Simulation summary

[r2SCAN meta-GGA] trigonal AgTl2GaF6 (silver thallium gallium fluoride) (space group No. 164): unit-cell edge length a = 5.919 angstrom, c lattice constant = 6.043 angstrom, volumetric mass density = 6.342 g/cc, average nearest-neighbor distance ⟨dNN⟩ = 2.145 angstrom
[r2SCAN meta-GGA] tetragonal Ti4IrAu intermetallic (space group No. 123): phonon-induced electrical resistivity parallel to the basal plane at 300 K = 39.01 uOhm cm, c-axis resistivity due to electron-phonon scattering at 300 K = 92.69 uOhm cm, e-ph coupling constant = 0.526, average distance an electron travels between collisions at 300 K = 4.706 nm
[DFT (PBEsol)] orthorhombic Sr2CdAu intermetallic (space group No. 38), fixed Sr2MgAu cell: DOS near EF (about ±0.2 eV) = 0.668 states/eV per atom, mean Fermi speed = 4.292 10⁵ m/s, ħω_p (directional average) = 3.755 eV, bulk resistivity × MFP, directional mean = 20.26 10⁻¹⁶ Ω m²
[WC] NbWRuC3 (space group Cm): DOS near EF (about ±0.2 eV) = 0.304 states/eV per atom
[r2SCAN meta-GGA] orthorhombic AsGa4N2P (space group No. 25): lowest zone-centre optic mode frequency (negative when imaginary) = 90.29 cm⁻¹
[r2SCANh] orthorhombic YSc2AlN4 (yttrium scandium aluminum nitride) (space group No. 65), +2.4% equibiaxial strain in (010): calculated E_gap = 1.3 eV
[HISS+SOC] cubic SrCaAuBi intermetallic (space group No. 216): calculated E_gap = 0.3 eV
[GFN1-xTB (tight binding)] CaF2-type nickel disilicide, -2.25% equibiaxial strain in (110) (remark: without LO-TO splitting): maximum zone-center phonon frequency (no LO-TO splitting) = 242 cm⁻¹
[r2SCAN meta-GGA] orthorhombic tantalum digermanide (space group No. 70): unit-cell edge length a = 4.968 angstrom, unit-cell parameter b = 8.812 angstrom, c lattice constant = 8.874 angstrom, volumetric mass density = 11.15 g/cc, average nearest-neighbor distance ⟨dNN⟩ = 2.612 angstrom; vs measured: TaGe2 (CrSi2 type, P6222): density = 11.392 g/cm³ (X-ray density)
[r2SCAN meta-GGA] trigonal CsZnGaF6 (cesium zinc gallium fluoride) (space group No. 149): volume = 18 Å3/atom
[SG4] trigonal CaYCu2Ge2 (calcium yttrium copper germanide) (space group No. 164): DOS near EF (about ±0.2 eV) = 0.537 states/eV per atom, Hill-averaged shear modulus GH = 50.80 GPa, VRH-averaged elastic modulus E = 124.4 GPa, second-order elastic constant C11 = 180.9 GPa, second-order elastic constant C12 = 40.24 GPa, second-order elastic constant C13 = 49.75 GPa
[WC] NiPd2Zn (space group Fm-3m), on the lattice of NiAu2Zn: net spin moment = 0.2 μ_B/atom
[HSE06+D3(BJ)] monoclinic hafnium tritelluride (space group No. 11): volume = 27 Å3/atom
[HISS] rhombohedral As4GaIn4P (space group No. 160), +4.5% equibiaxial strain in (0001), other strain components zero: calculated E_gap = 0.4 eV
[r2SCAN meta-GGA] LiZnBiF6 (space group P3): static dielectric constant κ = 22
[evGW@r2SCAN] triclinic AlSe3TeTlZn (space group No. 1), -1% equibiaxial strain in (001): calculated E_gap = 1.6 eV
[HSE06+BSE] rhombohedral sodium yttrium sulfide (space group No. 160): Eb^exc of the direct-exciton ground state = 0.609 eV, excitation energy of the lowest-lying bright excitonic state = 3.422 eV, real part of the complex refractive index at 589 nm with excitonic effects = 2.525
[PBE0] GaAlB2P4 (space group Pm), -1.6% biaxial strain in the (100) plane (remark: without LO-TO splitting): maximum zone-center phonon frequency (no LO-TO splitting) = 762 cm⁻¹
[SevenNet-0 (machine-learned potential)] SrAu3Zn2 (space group P6/mmm): bulk modulus K = 84 GPa
[r2SCAN meta-GGA] monoclinic Hf2ZrTi3N6 (hafnium zirconium titanium nitride) (space group No. 12), under uniaxial strain of -1.6% in the [100] direction: longest Hf–X distance (X = first-shell neighbor) = 2.225 angstrom, average Poisson strain = 0.409 %
[DFT (PBEsol)] NiAg5 (space group Cmmm): Debye temperature from elastic constants = 258.5 K
[DFT (PBEsol)] orthorhombic MnHgS2 (manganese mercury sulfide) (space group No. 26) (remark: not the ground state): E_f = -0.3 eV atom⁻¹
[DFT (PBEsol)] BaCaZnSb2 (space group Cmc21): E_f = -0.9 eV atom⁻¹
[HSE06 hybrid DFT] CoCu2Sn2 (space group P3m1), at 16 GPa: lowest zone-centre optic mode frequency (negative when imaginary) = 119.7 cm⁻¹